Simulation summary

Task: estimate the r2SCAN+rVV10 on r2SCAN geometries result for the recoil ejection of HfF4 from the surface of rearranged form of fluorinated monoclinic HfO2(-111), with F, then modified (O replaced by 2 F: 4.6 per nm²) (kick along the outward normal to the group HfF4 as a whole with ligands that it shared with its neighbours, which has 2 Hf-F and 2 F-Hf bonds to the surface and whose Hf lies 1.26 Å below the highest atom, 1.31 nm² cell at 0 K) (remark: not checked against measurements).
Answer: frozen-geometry removal energy E_rem of neutral HfF4 6.23 eV

Q: What does r2SCAN+rVV10 on r2SCAN geometries give for the recoil ejection of H from the surface of (2×1)-reconstructed Si(100) surface with one H per dimer atom, to which 0.8 HF per nm² are then added (kick along the outward normal to the H atom, which has 1 H-Si bond to the surface and lies 0.01 Å below the highest atom, 1.18 nm² cell at 0 K) (remark: the same calculation in r2SCAN missed its lab check on differences between elements' cohesive energies)?
A: The energy cost of removing a neutral hydrogen atom with all atomic positions fixed is 3.52 eV.